SiH<sub>3</sub>Cl* dissociation into SiH<sub>3</sub>* and Cl* on Si-terminated Mo<sub>3</sub>Si(110) with 5.9 preadsorbed I atoms per nm² (1.35 nm² cell) was studied in RPBE//rev-vdW-DF2 (remark: the reactant is unbound in this method, so this means little), where its E<sub>a</sub> from the adsorbed reactant equals 2.30 eV.
Within r2SCAN+rVV10//rev-vdW-DF2, the reaction Rh(acac)(cod)* → Rh(CH3C(O)CHC(CH2)O)(cod)* + H* on Rh(111) precovered with 5.1 O per nm² (1.57 nm² cell, acac: acetylacetonate, cod: 1,5-cyclooctadiene) (remark: the same calculation in rev-vdW-DF2 missed its lab check on clean surfaces' barriers; the slab's lower magnetic state isn't used) is found to have an E<sub>a</sub> from the adsorbed reactant of 0.59 eV and a difference in gas-referenced transition-state energy between the covered and clean surfaces (covered − clean) of 0.90 eV.
the reaction Hf(HN(CH3)2)(N(CH3)2)3(NH2)* → Hf(N(CH3)2)3(NH2)* + HN(CH3)2* on Hf/N-terminated HfN(100) was studied in r2SCAN+rVV10//rev-vdW-DF2 (remark: the same calculation in rev-vdW-DF2 missed its lab check), where its E<sub>a</sub> from the adsorbed reactant equals 0.77 eV.
Within rev-vdW-DF2, the reaction Ru(Me-amd)2(CO)2* → Ru(CH3NC(CH3)NCH2)(Me-amd)(CO)2* + H* on Ru(0001) precovered with 7.5 O per nm² (1.59 nm² cell, Me-amd: N,N'-dimethylacetamidinate) (remark: this method missed its lab check on clean surfaces' barriers) is found to have an E<sub>a</sub> from the adsorbed reactant of 0.45 eV and a saddle-point energy with respect to the gaseous reactant of -3.05 eV.
Within r2SCAN+rVV10//rev-vdW-DF2, the reaction SiCH3* → CH3* + Si* on Si-terminated TaSi2(10-12) precovered with 11.8 Si per nm² (1.53 nm² cell) (remark: the same calculation in rev-vdW-DF2 missed its lab check on clean surfaces' barriers; the surface itself rearranges; the barrier may be too high, as the path starts above the reactants' lowest state) is found to have an E<sub>a</sub> from the adsorbed reactant of 1.97 eV and a reverse activation barrier from the separately adsorbed products of 2.36 eV.
SiHCl<sub>3</sub>* dissociating to SiHCl<sub>2</sub>* + Cl* on Ni/Si-terminated NiSi(111) at 1.9 acac/nm² (1.54 nm² cell, acac: acetylacetonate) was studied in optB88-vdW//rev-vdW-DF2 (remark: the same calculation in rev-vdW-DF2 missed its lab check on clean surfaces' barriers; the path may rise further; only an estimate, as no saddle converged), where its E<sub>a</sub> from the adsorbed reactant equals 0.51 eV, its reverse activation barrier from the separately adsorbed products equals 1.66 eV and its saddle-point energy with respect to the gaseous reactant equals -0.13 eV.
the reaction Si3H8* → SiH3SiH2* + SiH3* on Si-terminated MnP-type RhSi(011) (axes b < a < c) precovered with 10.1 F per nm² (1.58 nm² cell) was studied in r2SCAN+rVV10//rev-vdW-DF2 (remark: the same calculation in rev-vdW-DF2 missed its lab check on clean surfaces' barriers; the surface itself rearranges; the layer rearranges into a lower form than its reference; the layer has a lower arrangement that the search missed; counts from the reactant's rearranged layer; the top may be too high, as its layer is in a higher form than the reactant's; may include a further rebuilding of the surface; only an estimate, as no saddle converged), where its E<sub>a</sub> from the adsorbed reactant equals 1.51 eV.
Within optB88-vdW//rev-vdW-DF2, the surface reaction AlH<sub>2</sub>* → AlH* + H* over θ-CuAl<sub>2</sub>(101) (Al/Cu termination) (remark: the same calculation in rev-vdW-DF2 missed its lab check) is found to have an E<sub>a</sub> from the adsorbed reactant of 0.40 eV.